Computed values

Cs2KRbAu4Se4 (space group Imm2)
functional: optB88-vdW
CBM effective mass: 0.40 m₀

Cs2MnF2Cl4 (space group I4/mmm)
functional: r²SCAN
CBM effective mass: 1.27 m₀

Cs2NaInI4 (space group P2/m, no. 10)
functional: r²SCAN
CBM effective mass: 0.57 m₀

Mg3HfTi2N6 (space group C2/m, no. 12)
functional: mBEEF
remark: doubtful
CBM effective mass: 0.45 m₀

Ga2CO (space group I-42d, no. 122)
functional: r²SCAN
CBM effective mass: 0.18 m₀

Ba4Y3LuO10 (space group Cm, no. 8)
functional: GGA-PBEsol
CBM effective mass: 0.49 m₀

Ga3Al2BP6 (space group P3m1)
functional: BEEF-vdW
CBM effective mass: 0.20 m₀

ordered Rb0.5Na0.5Mg0.25Zn0.75As (space group Fmm2, no. 42)
functional: mBJ
CBM effective mass: 0.23 m₀

KGaSSe (space group C2/m)
functional: LDA
CBM effective mass: 0.20 m₀

NaAlS2 (space group R-3m, no. 166)
functional: MS-B86bl
CBM effective mass: 0.43 m₀

LaYO4 (space group Cm)
functional: GGA-PBEsol
CBM effective mass: 1.23 m₀

Si3Ge11 (space group R3m, no. 160)
functional: GGA-PBEsol
remark: doubtful
CBM effective mass: 0.05 m₀

CsSbSTe (space group R3m, no. 160)
functional: GGA-PBEsol
CBM effective mass: 0.16 m₀

Na2MgSiTe4 (space group I-42m, no. 121)
functional: r²SCAN+D4
CBM effective mass: 0.34 m₀

ordered SiS0.5Te1.5 (space group Cm, no. 8)
functional: r²SCAN
CBM effective mass: 0.54 m₀

MgCd2WO6 (space group R3, no. 146)
functional: AM05
CBM effective mass: 0.80 m₀

ordered Sr0.5Ca0.5I0.75Br1.25 (space group Cm, no. 8)
functional: r²SCAN
CBM effective mass: 0.78 m₀

MgIn2Te4 (space group I4/m, no. 87)
functional: r²SCAN
CBM effective mass: 0.27 m₀

ordered Sr0.5Ba0.5O2 (space group C2/m, no. 12)
functional: AM05
CBM effective mass: 0.59 m₀

Zn7S2Se2Te3 (space group R3m, no. 160)
functional: GGA-PBEsol
CBM effective mass: 0.10 m₀

LaHfNbO6 (space group P-31c, no. 163)
functional: r²SCAN
remark: doubtful
CBM effective mass: 3.26 m₀

Fr2Ag2TiTe4 (space group C222)
functional: r²SCAN
CBM effective mass: 0.93 m₀

Y2B2O4SeS (space group Cm, no. 8)
functional: AM05
CBM effective mass: 1.47 m₀

Na2ZnSnSeS3 (space group Cm, no. 8)
functional: AM05+U
CBM effective mass: 0.25 m₀

Na3VO4 (space group P-43m)
functional: mBEEF
remark: doubtful
CBM effective mass: 3.17 m₀

Mg2Nb2O7 (space group C2/m, no. 12)
functional: MS1
CBM effective mass: 2.01 m₀

ordered Mg0.5Cd0.5SnO3 (space group Pm, no. 6)
functional: LDA
CBM effective mass: 0.24 m₀

ordered Mg0.4Zn0.6Se0.6Te0.4 (space group Cm, no. 8)
functional: TASK
CBM effective mass: 0.22 m₀

InAl2P2As (space group P3m1, no. 156)
functional: LDA
CBM effective mass: 0.34 m₀

CsLiSnBr2Cl4 (space group C2)
functional: GGA-PBEsol
CBM effective mass: 0.97 m₀

ZnV2O6 (space group Amm2, no. 38)
functional: r²SCAN
CBM effective mass: 1.77 m₀

HgZn2S3 (space group P63mc)
functional: r²SCAN
CBM effective mass: 0.15 m₀